DFT results

Formula  Space group  Method  Formation energy from the elements [eV per atom]
InCuGe₂P₄  P4̄2₁m  r2SCAN+rVV10  -0.15